{"formula": "Co₃Al₂Fe", "sg": "P3̄m1", "xc": "PBEsol", "remark": "doubtful: it includes the strain energy of another functional's geometry", "energy of mixing from CoAl and CoFe in the Pm-3m structure [meV/atom]": 5.328}